RhV6Ge in Pm-3, cubic was studied in r2SCAN, where its states at the Fermi level per eV per atom of its element (V 3d) equals 1.20, its states at the Fermi level per eV per atom of its element (Rh 4d) equals 0.43, its states at the Fermi level per eV per atom of its element (Ge 4s) equals 0.032 and its states at the Fermi level per eV per atom of its element (Ge 4p) equals 0.18.

Ag5BrCl5 in C2/m, monoclinic was studied in r2SCAN, where its mean Bader basin volume (Ag) equals 18.7 Å³, its mean Bader basin volume (Br) equals 26.1 Å³ and its mean Bader basin volume (Cl) equals 25.9 Å³.

Within r²SCAN+rVV10, C11H19NO6 in P21, monoclinic is found to have a formation energy of -0.44 eV per atom.

TiMo2Se2S4 in P3m1 was studied in r²SCAN+rVV10, where its reflectance (450 nm) equals 44 %, its reflectance (550 nm) equals 38 %, its reflectance (633 nm) equals 33 % and its reflectance (650 nm) equals 33 %.

Within r2SCAN, Hf2NbB2 in P4/mbm is found to have a resistivity times mean free path along worst axis of 11.8 ×10⁻¹⁶ Ω m².

tetragonal double perovskite Sr2CdWO6 in I4/m was studied in r2SCAN, where its hole mass (in the ab plane) equals 2.6 m_e and its hole mass (along c) equals 45 m_e.

Within r²SCAN+rVV10 shifted to the HSE06 gap, ScLiCsBr5 in C2/c, monoclinic is found to have a refractive index at 589 nm (at 24° from c) of 1.85, a refractive index at 589 nm (at 43° from a) of 1.86 and a refractive index at 589 nm (along b) of 1.86.

Within r²SCAN+rVV10, C22H20CuN4O6 in P-1, triclinic is found to have a magnetic moment of 0.02 μB per atom.

VThO4Cl in C2/m, monoclinic was studied in r2SCAN, where its nearest neighbours (V–O) equals 1.68 Å, its nearest neighbours (Th–O) equals 2.30 Å and its nearest neighbours (Th–Cl) equals 2.87 Å.

Bi2Y4SbAs in P2/m, monoclinic was studied in r²SCAN+rVV10, where its elastic constant (C44) equals 56.7 GPa, its elastic constant (C55) equals 56.5 GPa, its elastic constant (C66) equals 42.7 GPa, its elastic constant (C15) equals -19.0 GPa, its elastic constant (C25) equals 19.0 GPa and its elastic constant (C35) equals 0.2 GPa.

Within r2SCAN, Ba2Mg4Sn3Bi in P-4m2 is found to have a colour CIELAB (L*) of 76, a colour CIELAB (a*) of -2, a colour CIELAB (b*) of -5 and a colour CIELAB (C*) of 6.

TiAgRbCl6 in P312, trigonal was studied in r²SCAN+rVV10, where its formation energy equals -1.71 eV per atom.

RePO5 in C2/c, monoclinic was studied in r2SCAN, where its bulk modulus equals 76 GPa.

In2ZnPt3Zr3 in Amm2, orthorhombic was studied in r2SCAN, where its reflectance (450 nm) equals 51 %, its reflectance (550 nm) equals 55 %, its reflectance (633 nm) equals 56 % and its reflectance (650 nm) equals 56 %.

Within r2SCAN, Sc2Ti4Al3C3 in C2/c is found to have a states at the Fermi level per eV per atom of its element (Sc 3d) of 0.49, a states at the Fermi level per eV per atom of its element (Ti 3d) of 0.65, a states at the Fermi level per eV per atom of its element (Al 3p) of 0.15 and a states at the Fermi level per eV per atom of its element (C 2p) of 0.058.

RhRuMg2As2 in Ibam, orthorhombic was studied in r2SCAN, where its interband ε2 (0.5 eV) equals 39, its interband ε2 (0.75 eV) equals 25, its interband ε2 (1 eV) equals 21, its interband ε2 (1.25 eV) equals 18, its interband ε2 (1.5 eV) equals 13 and its interband ε2 (2 eV) equals 11.

Within r²SCAN+rVV10, ZnK2SiTe4 in I-42m, tetragonal is found to have a nearest neighbours (Si–Te) of 2.54 Å, a nearest neighbours (Zn–Te) of 2.69 Å and a nearest neighbours (K–K) of 3.45 Å.

Within r²SCAN+U, NiMn2Ti3P6O24 in R3, rhombohedral is found to have an electrons per atom (filled shells, Ni 3d) of 8.2, a band centre from the valence band top (filled shells, Ni 3d) of -1.89 eV, an electrons per atom (filled shells, Mn 3d) of 5.1, a band centre from the valence band top (filled shells, Mn 3d) of -2.08 eV, an electrons per atom (filled shells, Ti 3d) of 1.9 and a band centre from the valence band top (filled shells, Ti 3d) of -4.63 eV.

Within r²SCAN+rVV10, CaRbICl2 in P4/mmm, tetragonal is found to have a field gradient Vzz (Cl) of 3.33 ×10²¹ V/m², a field gradient's asymmetry (Cl) of 0.54, a quadrupole coupling size (Cl) of 6.58 MHz and a highest NQR line (Cl) of 3.45 MHz.

Within r2SCAN, CuY2Ge3 in Pmm2, orthorhombic is found to have a nearest neighbours (Cu–Ge) of 2.31 Å, a nearest neighbours (Ge–Ge) of 2.44 Å, a nearest neighbours (Y–Ge) of 3.03 Å and a nearest neighbours (Y–Cu) of 3.06 Å.

Within r2SCAN, Al5Fe2La in Immm, orthorhombic is found to have an elastic constant (C44) of 49.3 GPa, an elastic constant (C55) of 54.1 GPa and an elastic constant (C66) of 77.0 GPa.

Within r²SCAN+U, α-ferrous sulfate is found to have an elastic constant (C11) of 180 GPa, an elastic constant (C12) of 57.4 GPa, an elastic constant (C13) of 66.9 GPa, an elastic constant (C22) of 117 GPa, an elastic constant (C23) of 37.0 GPa and an elastic constant (C33) of 86.9 GPa.

Within r2SCAN, RuNb4 in C2/m, monoclinic is found to have a width of hyperbolic range of 0.00 eV and a mean interband ε2 from 800 to 2500 nm of 67.

PtCsTeO6 in P312, trigonal was studied in r2SCAN, where its shear modulus equals 22.1 GPa, its Young's modulus equals 58.5 GPa, its Poisson ratio equals 0.32, its density equals 5.66 g/cm³, its hydrostatic bulk modulus equals 45.9 GPa and its universal anisotropy index equals 2.8.